1. Mo(110) with one threefold-site O atom per two top-layer Mo atoms (2×1 periodicity), surface Mo atom (bonded to O and 10 Mo, and to Cl of the adsorbate; 1.1 Å below the adsorbate-free surface's top heavy atom; one of 4 alike) beside reacted TiCl4 (split into Cl2Ti (on Mo and O) and 2 × Cl (on Mo)), θ = 0.89 nm⁻²: r2SCAN+rVV10 (remark: other products may be lower) Mo–O bond length 2.15 Å, lower end of the Mo–Mo bond-length range 2.60 Å, maximum bond distance r_max(Mo–Mo) 3.18 Å, d(Mo–Cl_ads) 2.50 Å